{"formula": "AsBaO3", "sg": "Fm-3m", "xc": "MACE-MPA-0+D3(BJ) (machine-learned potential)", "maximum phonon frequency at Γ (simulation cell) [cm-1]": 520.6}